## SiO2 on the polar planes of SiC (4H polytype), Si atom (bonded to 3 O at 1.63 to 1.64 Å and 1 Si at 2.41 Å; 1.4 Å from the defect's centre; 2.6 Å into the amorphous SiO2 from the interface at the Si face (0001) of 4H-SiC) at an O vacancy (charge 0; 2.7 Å into the amorphous SiO2 from the interface at the Si face (0001) of 4H-SiC) in a stack
HSE06 ΔSCF results
remark: atoms' shifts narrowly missed their lab check; one small model of the interface; the frozen core made Si's shifts 12% too large in test molecules
Si 2p CLS vs. the same atom with the defect absent: -0.65 eV

## SiO2 on Si(001) under 1.5% biaxial compression, Si atom (bonded to 3 Si at 2.34 to 2.37 Å; 2.2 Å from the defect's centre; 3.3 Å into the Si from the interface) at a Si vacancy (charge 0; 2.1 Å into the Si from the interface) in a stack
r²SCAN ΔSCF on HSE06 geometries results
remark: atoms' shifts narrowly missed their lab check; one small model of the interface; the frozen core made Si's shifts 12% too large in test molecules
Si 2p CLS vs. the same atom with the defect absent: -1.03 eV